Simulation summary

Compound, Symmetry, Theory, Lowest zone-centre optic mode frequency (negative when imaginary) [1/cm]
cadmium metastannate, "C2/m, no. 12", MACE-MPA-0+D3(BJ) (machine-learned potential), 68.00
MoRu2Al, Fm-3m, PET-OMat-S (machine-learned potential), 172.3
Nb3NiZn, "I4mm, no. 107", DFT-PBE, 98.82
HfZrN2, "P-6m2, no. 187", DFT-PBE, 147.4
FeCoPtNi, P4mm, PET-OMat-S (machine-learned potential), 105.3
MgAl4, "P-1, no. 2", DFT-PBEsol, 126.9
Zr2SiGe, "Pmn21, no. 31", PET-MAD-S 1.6 (machine-learned potential), 117.5
SnSiC2, P3m1, PET-OMat-S (machine-learned potential), 86.76
InCu3O2, "R-3m, no. 166", WC, 68.30
Sc2AlN3, "C2/m, no. 12", MACE-MPA-0 (machine-learned potential), 158.8
KAg2SbTe4, "I-42m, no. 121", DFT-PBEsol, -31.30
InGa4P5, "R3m, no. 160", DFT-PBEsol, 45.47
TiTaAl4, Amm2, SevenNet-l3i5 (machine-learned potential), 137.7
CdZn4S4Se, "R3m, no. 160", PET-OMAD-S (machine-learned potential), 35.09
TiHfCN, "P4/mmm, no. 123", DFT-PBE, 218.3
Ti2CO, R-3m, MACE-MPA-0 (machine-learned potential), 184.6
CdCuSe2, "R3m, no. 160", MACE-MPA-0 (machine-learned potential), 39.24
BVS4, "I-4, no. 82", PET-OMat-S (machine-learned potential), 90.86
CuGaI4, "C2/m, no. 12", DFT (LDA), 32.30
Cs2AgCuO2, "C2/m, no. 12", DFT-PBE, 20.83
Hf3TiCN3, "P4mm, no. 99", PET-OMAD-S (machine-learned potential), 104.0
Mn2SiGe, "P21, no. 4", PET-OMat-S (machine-learned potential), 137.4
NbVN2, "P3m1, no. 156", PET-OMat-S (machine-learned potential), 124.8
ScSbSe2Te, R3m, PBE+D3(BJ), 51.80
Na3Ag2Cl5, "Immm, no. 71", DFT-r2SCAN, 40.36
YSc2AlN4, R3m, PET-MAD-S 1.6 (machine-learned potential), 127.6
Ga4AlP2As3, R3m, PET-OMat-S+D3(BJ) (machine-learned potential), 44.29
YSc2InN4, "I4/mmm, no. 139", DFT-PBEsol, 115.9
LaNiZnSi, Cmmm, MACE-MPA-0 (machine-learned potential), 61.86
AuFeSe2, R3m, SevenNet-0 (machine-learned potential), 38.90
NbVP2, Imm2, PET-MAD-S 1.6 (machine-learned potential), 196.5
PtNi4Al5, "P4/mmm, no. 123", PET-OMat-S (machine-learned potential), 62.15